First-principles data

1. perovskite BaZrO3:Mg,W (1 Mg_Zr + 1 W_Zr per 8 f.u.), most favorable arrangement found, cell and ions relaxed, space group C2/m, referred to pseudo-cubic axes a ≤ b ≤ c: PBEsol on r²SCAN+rVV10 geometries (remark: not checked against measurements; its symmetry isn't settled) mean Z*_aa(O) -2.88 e, mean Born effective charge Z*_bb of O -2.88 e, Born effective charge along c averaged over all O ions -2.85 e